Sr3(BO3)2 [C2/m] by r2SCAN+U, at the ground state's structure → Eu²⁺ 5d level depth below the CBM (est.) 0.37 eV